Simulation summary

formula  symmetry  system  functional  remark  ¹⁹F isotropic hfc constant [MHz]  anisotropic hf coupling A_aniso of ¹⁹F (A∥ = A_iso + 2A_aniso) [MHz]  Voronoi spin population of the atom [electrons]
4H-silicon carbide  -  F–Ti complex (F_C–Ti_Si), 4H polytype, charge 0, spin 1/2, on the hexagonal site of Si and the quasi-cubic site of C, about Cs symmetry, nucleus: F with 1 Si at 1.62 Å and 1 Ti at 2.02 Å, part of the defect, 2.02 Å from the atom with the most spin  DD-PBE0 on HSE06 geometries  -  34.5  65.8  0.060
o-hafnium oxide  Pca2₁, No. 29  F–F complex (F_O–F_O), charge +1, spin 1/2, on the O site with 3 Hf at a mean 2.10 Å and the O site with 3 Hf at a mean 2.10 Å, about C1 symmetry, nucleus: F with 3 Hf at 2.14 to 2.31 Å, part of the defect, 2.31 Å from the atom with the most spin  DD-PBE0 on HSE06 geometries  this charge is never the stable one; the electron may be partly the host's own  181  32.7  0.072